| Formula | Symmetry | System | Method | Remark | Result | observed |
|---|---|---|---|---|---|---|
| alpha-SnO | P4/nmm | - | r2SCAN+rVV10 | - | computed band gap 0.00 eV | band gap = 0.7 eV (indirect, approximate) |
| Heusler Ni₂ZrGa | - | - | r2SCAN+rVV10 | - | bulk modulus 172 GPa | - |
| Sn₁₆Sb(BF₄)₇F₂₈ | Cm, monoclinic | - | r2SCAN+rVV10 | - | density 4.21 g/cm³; energy above competing phases 19 meV/atom; cohesive energy 4.58 eV/atom | - |
| Rb2CN2 | C2/m | start: r²SCAN | GW (G0W0 from r2SCAN) | - | computed band gap 5.61 eV | - |
| pyrochlore gadolinium hafnate | - | (110) surface plane | the study of adsorption in HSE06 (starting from r2SCAN's structures) | - | adsorption energy of H2O by HSE06 -0.93 eV | - |
| Sr₁₅In₁₆GeO₄₀ | P1, triclinic | - | r2SCANh | - | volume 15.6 Å³ per atom | - |
| orthorhombic perovskite strontium hafnium oxide | Pnma, orthorhombic | - | an estimate of Ce³⁺'s light (r2SCAN+U ΔSCF and a learned potential's force constants, scaled to measurement) | - | estimated energy of Ce³⁺'s 5d-4f emission 3.12 eV | - |
| Zr2Ni21B6 | Fm-3m | - | DFT (r2SCAN) | - | energy of formation -0.36 eV per atom | - |
| CsCd₂Cl₅ | Cmcm, orthorhombic | - | r2SCAN+U, scaled to measurement | - | energy of Mn²⁺'s emission from r2SCAN+U 1.81 eV | - |
| Ti₄NiAl₁₁ | P4mm, tetragonal | (001) surface plane | DFT (r2SCAN) | - | surface energy 1.57 J/m² | - |
| BiAuO₂ | C2/c, monoclinic | - | HSE06 with spin-orbit coupling | - | computed band gap 1.11 eV | - |
| InNb₃O₉ | P2₁, monoclinic | - | hybrid DFT (HSE06) | - | computed band gap 4.25 eV | - |
| Gd₅Y₃O₁₂ | I2₁2₁2₁, orthorhombic | - | DFT (r2SCAN) | - | elongation of the equilibrium shape 1; flatness of the equilibrium shape 1; share of the equilibrium shape on its main form of face 99 %; mean surface energy of the equilibrium shape 1.032 J/m²; formation energy of a 5 nm particle -3.636 eV per atom; sphericity of the equilibrium shape 0.85 | - |
| Zr₃SnC | Pm-3m, cubic | - | r2SCAN+rVV10 | - | shear modulus 24 GPa; Young's modulus 68 GPa | - |
| SrAcRh | R-3m, rhombohedral | - | rev-vdW-DF2 | - | volume 35.7 Å³ per atom | - |
| PdZn₄ | I4/m, tetragonal | - | DFT (r2SCAN) | - | energy of formation -0.30 eV per atom | - |
| Cu3SbS4 | Pmn21 | neutral S vacancy, S-rich | HSE06+D3 | - | defect formation energy 1.22 eV | - |
| Ti2Si3 | Fmmm | (001) surface | DFT (r2SCAN) | - | surface energy 1.65 J/m² | - |
| dimagnesium silicide | Fm-3m, cubic | Au interstitial defect (Auᵢ) | r2SCAN, against HSE06's band edges | - | defect's acceptor level, above the valence-band top 0.35 eV; defect's deepest level, from the nearer band edge 0.21 eV | - |
| neodymium orthoarsenate | I4₁/a, tetragonal | - | r2SCAN+rVV10 | - | energy of formation -2.63 eV per atom | - |
| Y₄CoCu₃ | Pmm2, orthorhombic | - | DFT (r2SCAN) | - | volume 21.2 Å³ per atom | - |
| La₃Au₇Ge₄ | C2/m, monoclinic | (001) surface plane | DFT (r2SCAN) | - | work function 3.97 eV | - |
| L11 PdAg | - | - | r2SCAN+rVV10 | - | bulk modulus 153 GPa | - |
| LaYS3 | P21/m | (10-3) surface | DFT (r2SCAN) | - | surface energy 0.67 J/m² | - |
| BeZnGe₂As₄ | I-42m, tetragonal | Cl interstitial defect (Clᵢ) | the study of a defect (r2SCAN, against HSE06's band edges) | - | defect's formation energy in mid-gap, under the growth that favours it 3.44 eV; interstitial's formation energy in mid-gap, from its element 1.36 eV | - |
| MnIr5 | Cmmm | - | DFT (r2SCAN) | - | net moment 0.35 μB per atom | - |
| NaEu2Zn | P4/mmm | - | r2SCAN+rVV10 | - | largest atomic moment 6.96 μB; magnetisation 0.00 T; size of the spin polarisation at Fermi level 0.00 %; lead of parallel spins over the best other order -39 meV per magnetic atom | - |
| CdGa₄Sb₄Te | R3m, rhombohedral | - | derived from HSE06, and from the study of doping limits (r2SCAN, against HSE06's band edges) | - | span between the two doping limits 1.17 eV | - |
| Ca₂InN | Cmcm, orthorhombic | (001) surface plane | RPBE | on (001), next to Ca and In | energy of N2's fragments side by side in RPBE 1.71 eV | - |
| Ti4Al3 | P6/mmm | - | DFT (r2SCAN) | - | volume 16.2 Å³ per atom | - |
| ScMgAl₂ | P4/mmm, tetragonal | - | DFT (r2SCAN) | - | bulk modulus 75 GPa | - |
| Mg₃MnNi₈ | R3m, rhombohedral | - | DFT (r2SCAN) | - | density 6.55 g/cm³; energy above competing phases 24 meV/atom; cohesive energy 3.96 eV/atom; states at Fermi level 0.74 per eV per atom | - |